* monoclinic MgVO₃ (Cc, No. 9): r²SCAN+U fit to orders, Monte Carlo T_C (energy-mapping method) 70 K